## clean (111) surface of silicon in its 2×2 adatom reconstruction, reaction GeH3C4H9(g) → GeH2C4H9* + H* (dissociative adsorption; GeH2C4H9 goes to the Si adatom and H to the Si rest atom) at an adatom and the nearest rest atom (bare Si and bare Si), surface supercell of 1.54 nm²
transition-state theory on rev-vdW-DF2//r²SCAN+rVV10 results
remark: r2SCAN+rVV10 missed its lab check on barriers; a barrierless path may exist; a lower path may exist
common logarithm of the rate constant in s⁻¹ for the adsorbed reactant to cross the barrier at 400 °C: 7.5
common logarithm of the rate constant in s⁻¹ for the adsorbed reactant to cross the barrier at 600 °C: 8.7
common logarithm of the rate constant in s⁻¹ for the adsorbed reactant to cross the barrier at 800 °C: 9.4
common logarithm of the rate constant in s⁻¹ for the adsorbed reactant to cross the barrier at 1000 °C: 9.9